DFT results

| Formula | Symmetry | Functional | Result |
|---|---|---|---|
| monoclinic UO2(O2)·4H2O | C2/c, No. 15 | r2SCAN+rVV10 | second-order elastic constant C11 60.0 GPa; second-order elastic constant C12 20.0 GPa; second-order elastic constant C13 21.2 GPa; second-order elastic constant C22 29.9 GPa; second-order elastic constant C23 19.0 GPa; second-order elastic constant C33 80.2 GPa |
| orthorhombic Cd3Er | Cmcm, No. 63 | r2SCAN meta-GGA | shortest Cd–Cd bond length 2.97 Å; Er–Cd nearest-neighbor distance 3.15 Å |
| orthorhombic InAu4Ti | Pmmm, No. 47 | r2SCAN meta-GGA | computed band gap with SOC 0.00 eV |
| orthorhombic AlPt5Fe2 | Pbam, No. 55 | r2SCAN meta-GGA | number of electrons in occupied 3d states per Fe atom 6.4; centroid of the occupied Fe 3d PDOS (E_F = 0) -4.16 eV; number of electrons in occupied 5d states per Pt atom 9.1; centroid of the occupied Pt 5d PDOS (E_F = 0) -3.96 eV; number of electrons in occupied 3p states per Al atom 2.4; centroid of the occupied Al 3p PDOS (E_F = 0) -4.95 eV |
| orthorhombic Fe6BC | Pmc2_1, No. 26 | r2SCAN meta-GGA | mean Bader charge on iron atoms 0.36 e; mean Bader charge on boron atoms -0.83 e; mean Bader charge on carbon atoms -1.35 e |
| orthorhombic MnLaBa2Se5 | Cmc2_1, No. 36 | r2SCAN+rVV10 | mean Bader charge on barium atoms 1.46 e; mean Bader charge on lanthanum atoms 1.83 e; mean Bader charge on manganese atoms 1.08 e; mean Bader charge on selenium atoms -1.16 e |
| orthorhombic CuRu6Nb5 | Immm, No. 71 | r2SCAN meta-GGA | formation energy from the elements -0.3 eV per atom |
| tetragonal CuHf2Sb3 | P-4m2, No. 115 | r2SCAN meta-GGA | bulk modulus 102 GPa |